{"formula": "cesium strontium bromide", "sg": "R-3", "case": "neutral V_Br, 30-atom cell, from the pure elements", "xc": "DFT-LDA", "remark": "doubtful: it includes the strain energy of another functional's geometry", "defect formation energy [eV]": 5.13}
{"formula": "Pb6Cd2SeTe7", "sg": "Pm", "case": "neutral Cd vacancy (next to 6 Te), 32-atom cell", "xc": "HSE", "theoretical maximum gap around the Fermi energy [eV]": 0.938}
{"formula": "V3TaO10", "sg": "P-4m2", "case": "N_O (next to 1 V), 10% N", "xc": "rVV10", "total magnetization of the cell [μ_B]": 1, "maximum site-projected spin moment [μ_B]": 0.462}
{"formula": "Mo4Ta", "sg": "I4/mmm", "xc": "r²SCAN", "mean density of states in a window of roughly ±0.4 eV centred on EF [states/eV per atom]": 0.447}
{"formula": "Cu3Ag", "sg": "P4/nmm", "case": "(100) facet, 5.5 Å film", "xc": "PET-OMAD-S (machine-learned potential)", "γ_surf [J m⁻²]": 1.62}
{"formula": "NaK2SbCl6", "sg": "R3", "case": "neutral V_K (site 1 of 2), 30-atom cell, from the pure elements", "xc": "GGA-PBEsol", "defect formation energy [eV]": 4.14}
{"formula": "magnesium germanide", "sg": "P31m", "case": "Zn_Mg (4-fold site), 1 in 18", "xc": "r²SCAN", "lattice parameter a [angstrom]": 7.022, "lattice parameter c [angstrom]": 4.125, "average of the 4 shortest interatomic distances from the doping site [angstrom]": 2.649, "per-atom volume change ΔV/V0 [%]": -1.351}
{"formula": "Ga8N2As3PSb2", "sg": "C2", "xc": "r²SCAN", "average electron effective mass [m₀]": 0.07}